DFT results

DFT (r2SCAN) gives cubic NdPt$_3$ [Pm$\bar{3}$m] a Nd 5d orbital occupancy per atom of 2.3, a Nd 5d-band center vs. E$_F$ (occupied states) of -3.38 eV, a Pt 5d orbital occupancy per atom of 9.0 and a Pt 5d-band center vs. E$_F$ (occupied states) of -2.78 eV.